PBEsol run on O5SbTa (#85) finished: calculated bandgap = 2.2 eV
HISS run on delafossite CuInO2 (R-3m) finished: calculated bandgap = 2.7 eV
PBEsol run on barium lanthanum niobium oxide Ba2LaNbO6 (#87), -1.6% strain applied along the [100] axis finished: calculated bandgap = 3.1 eV
HSE06 run on potassium tellurate (#121) finished: calculated bandgap = 4.9 eV
HSE06 run on hafnium tantalum tungsten oxide HfTa2WO10 (#99) finished: calculated bandgap = 3.0 eV
HSE03 run on niobium molybdenum carbide Nb5Mo3C4 (#8) finished: calculated bandgap = 0.0 eV
HSE06 run on BeZn3STe3 (R3m) finished: calculated bandgap = 2.1 eV
PBEsol run on hexagonal zirconium monoxide, uniaxial strain ∥ [1-100]: +1.6%, transverse dimensions constant finished: calculated bandgap = 0.0 eV
PBEsol run on CaNiSi2 (C2/m) finished: calculated bandgap = 0.0 eV
HSE06 run on V-Pt-Ga compound V2PtGa (#123) finished: calculated bandgap = 0.0 eV
r²SCAN run on cadmium diarsenide (#98), under biaxial strain of -2% in the (001) plane finished: calculated bandgap = 0.4 eV [experiment: unstrained CdAs2 (I4122): band gap 1.0 eV (298 K)]
HSE06+D3(BJ) run on iodine monobromide (#14), under 1 GPa pressure (remark: doubtful: it relaxed to a cell whose proportions differ from the given one's by over 8%) finished: calculated bandgap = 2.6 eV
HSE06 run on KSe8 (I4/mmm) finished: calculated bandgap = 0.0 eV
DD-r2SCANH run on Mg3STe2 (#164), under biaxial strain of -1% in the (10-10) plane finished: calculated bandgap = 1.6 eV
r2SCAN0 run on Cu2GeLa6Se14Si (#143), -3.6% strain applied along the [1-100] axis finished: calculated bandgap = 3.2 eV
HSE06 run on Al3As3GaSb (#156) finished: calculated bandgap = 0.7 eV
HSE12s run on iridium tungsten oxide IrWO4 (#109) (remark: doubtful) finished: calculated bandgap = 1.3 eV
HSE06 run on barium indium antimonide BaInSb (#156) finished: calculated bandgap = 0.7 eV
RS-DDH+SOC run on barium strontium lead sulfide Ba2SrPbS4 (#10) finished: calculated bandgap = 3.1 eV
LDA (VWN) run on Ta-Al compound TaAl5 (#8) finished: calculated bandgap = 0.0 eV
mBJ run on lithium hexahydridoplatinate(IV) (#225), under biaxial strain of +3.6% in the (001) plane finished: calculated bandgap = 4.0 eV
HSE03 run on strontium tin selenide SrSn2Se3 (#164) finished: calculated bandgap = 0.6 eV
HISS run on AgTeF6 (Fm-3m), +0.8% biaxial strain in the (111) plane finished: calculated bandgap = 0.0 eV
evGW0@r2SCAN run on zinc indium aluminum sulfide Zn3InAlS6 (#160) finished: calculated bandgap = 1.0 eV
optPBE-vdW run on Ga3Al3P2As4 (P3m1) finished: calculated bandgap = 0.8 eV
r2SCAN+D3(BJ) run on potassium zinc fluoride K3ZnF6 (#2), under biaxial strain of +1.5% in the (001) plane (remark: doubtful: a missing or small moment may come from starting with too little spin, or none) finished: calculated bandgap = 0.0 eV
HISS run on niobium cobalt nickel silicide NbCoNiSi2 (#22) finished: calculated bandgap = 0.0 eV
optB86b-vdW run on Ta-Ni-Cu compound TaNi4Cu (#216) finished: calculated bandgap = 0.0 eV
PBEsol0 run on lead iron iodide PbFe2I6 (#12) finished: calculated bandgap = 3.5 eV
r2SCAN+D3(BJ) run on GaCl2I (P-1) finished: calculated bandgap = 3.5 eV
sX-LDA run on As4Se3 (R-3m), at 3 GPa finished: calculated bandgap = 0.0 eV
Hartree-Fock run on HgZn4Se2Te3 (R3m), +2.4% uniaxial strain along [11-20] finished: calculated bandgap = 6.1 eV